First-principles data

We ran r2SCAN+rVV10 on a (112̄0) slab of YPt₂Sn intermetallic (#194) and found that its surface energy is 1.59 J/m².
We ran r²SCAN on the (107) surface of Ti3Cu4 (I4/mmm) and found that its surface energy is 2.16 J/m².